Calculated properties

- Mg2GeO4 (P-3m1, No. 164), nitrogen-for-oxygen substitution (site 1 of 2), 1/16 substitution: DFT (PBE) cell spin magnetic moment 0.998 μB
- Hf2CN (P-3m1), (10-10) surface, 8.2 Å film: DFT (LDA) WF 3.04 eV
- Ni2PdCoFe6 (P4mm, No. 99): MACE-MPA-0 (machine-learned potential) (remark: doubtful: it relaxed to a cell whose proportions differ from the given one's by over 8%) Hill shear modulus 61.76 GPa, Hill-averaged Young's modulus 166.2 GPa, C11 223.2 GPa, C12 139.1 GPa, C13 171.6 GPa, C33 210.3 GPa
- Zn2Na2AsSb (P4mm, No. 99): DFT (PBEsol) formation energy from the elements -0.32 eV/atom
- YCBr (C2/m, No. 12), 2D form, N = 2 layers: PBE+D3(BJ) energy of cleavage 0.25 J/m^2
- CoNiAg2Cu4 (Pm): EAM (force field) mixing energy relative to CoAgCu2 and NiAgCu2 in the P3m1 structure 0.204 meV/atom
- Sn2Ag2Li2SbAs3 (Fmm2, No. 42): PBE+D3 average DOS within approximately ±0.4 eV of the Fermi level 0.185 states/eV per atom, mixing energy relative to LiAgSnSb2 and LiAgSnAs2 in the P-4m2 structure 4.315 meV/atom
- WSSe (P-3m1, No. 164), 2D form, N = 3 layers: DFT (PBE) (remark: doubtful) E_vac − E_CBM 3.47 eV